Simulation summary

We ran DFT (r2SCAN) on orthorhombic InWN3 (space group Cmme, no. 67) and found that its atomic volume is 19.6 A^3/atom.

We ran r2SCAN+rVV10 on tetragonal AuInHfO5 (space group P42_12, no. 90) and found that its atomic volume is 11.3 A^3/atom.

We ran DFT (r2SCAN) on monoclinic Ir2Zn3Sn5 (space group C2/c, no. 15) (no spin) and found that its atomic volume is 21.0 A^3/atom.

We ran r2SCAN+U on tetragonal TiIrF5 (space group I-4, no. 82) and found that its atomic volume is 15.5 A^3/atom.

When monoclinic ZrV2S5 (space group P2_1/m, no. 11) is calculated with r2SCAN+rVV10, the atomic volume is 19.4 A^3/atom.

When Ca2FeTcO6 (space group R-3) is calculated with r2SCAN+U, the atomic volume is 11.4 A^3/atom.

We ran r2SCAN+rVV10 on monoclinic Au2RuTe3 (space group C2/c, no. 15) (no spin) and found that its atomic volume is 22.5 A^3/atom.

When hexagonal MgSn5N4 (space group P-6m2, no. 187) is calculated with r2SCAN+rVV10, the atomic volume is 16.0 A^3/atom.

We ran DFT (r2SCAN) on rhombohedral Zn3InN3 (space group R3m, no. 160) and found that its atomic volume is 12.8 A^3/atom.

We ran r2SCAN+rVV10 on AgSiTe2 (space group P-1) and found that its atomic volume is 31.2 A^3/atom.

We ran r2SCAN+rVV10 on In3NbS6 (space group Imm2) and found that its atomic volume is 22.2 A^3/atom.

When MnIr7 (space group Fm-3m) is calculated with DFT (r2SCAN), the atomic volume is 14.1 A^3/atom.